orthorhombic HfO2 [No. 29], H–H complex (H_i–H_i), charge +1, spin 1/2, about C1 symmetry; PBEsol on HSE06 geometries (remark: this charge is never the stable one; the electron may be partly the host's own); net unpaired spin on all hydrogen atoms combined: 0.25 electrons; net unpaired spin on all hafnium atoms combined: 0.42 electrons; net unpaired spin on all oxygen atoms combined: 0.33 electrons
Si, Zn–H complex (Zn_Si–H_i), charge 0, spin 1/2, about C1 symmetry; HSE06 (remark: probably depends on the cell's size); net unpaired spin on all hydrogen atoms combined: 0.01 electrons; net unpaired spin on all silicon atoms combined: 0.88 electrons; net unpaired spin on all zinc atoms combined: 0.11 electrons
alpha-quartz SiO2, P–H complex (P_Si–H_i), charge -1, spin 1/2, about C1 symmetry; HSE06 (remark: this charge is never the stable one); net unpaired spin on all hydrogen atoms combined: 0.13 electrons; net unpaired spin on all oxygen atoms combined: 0.34 electrons; net unpaired spin on all phosphorus atoms combined: 0.51 electrons; net unpaired spin on all silicon atoms combined: 0.02 electrons